Formula; Symmetry; Theory; Remark; Energy relative to the rocksalt structure [meV/atom]
zinc-blende MgSe; F-43m; DFT-LDA; doubtful: it includes the strain energy of another functional's geometry; 57.58